First-principles data

| compound | space group | case | functional | remark | WF [eV] |
|---|---|---|---|---|---|
| CaMnSb2 | P4/nmm | (100) surface, 8.6 Å film | HISS | not the ground state; doubtful | 4.14 |
| Pd8AuIn2(001) | Immm, no. 71 | 6.0 Å film | r²SCAN | - | 4.70 |
| AuAg | Pmma | (001) surface, 20.0 Å film | PBEsol+D3(BJ) | - | 5.07 |
| W3Al8(100) | C2/m, no. 12 | 8.9 Å film | GGA-PBEsol | - | 4.22 |
| Al5S8(001) | F-43m, no. 216 | 9.8 Å film | HSE | - | 6.32 |
| TiNi4Al5(110) | P4/mmm, no. 123 | 8.0 Å film | DFT-LDA | - | 4.64 |
| NiV2S4(010) | C2/m, no. 12 | 7.9 Å film | r²SCAN | - | 5.16 |
| Ag2Cu | P4/nmm | (110) surface, 8.0 Å film | HSE | - | 4.24 |
| ScHf5C6(010) | C2/m, no. 12 | 14.7 Å film | r²SCAN | - | 3.83 |
| RhCo3(110) | P4/mmm, no. 123 | 7.2 Å film | r²SCAN | - | 4.52 |
| SrAu3Si2 | C2/m | (100) surface, 7.3 Å film | r²SCAN | - | 3.37 |
| Th2Al2C3(010) | Pnnm, no. 58 | 17.3 Å film | r²SCAN | - | 2.98 |
| AgPSe | Pnma | (100) surface, 6.1 Å film | HSE | - | 4.68 |
| TaVSi | Pnma | (001) surface, 11.8 Å film | DFT-LDA | - | 4.35 |
| Sc4AgZn(110) | P4/mmm, no. 123 | 6.9 Å film | mBEEF | - | 3.21 |
| Ru3Ir3Co(11-20) | R3m, no. 160 | 5.3 Å film | GGA-PBEsol | - | 4.84 |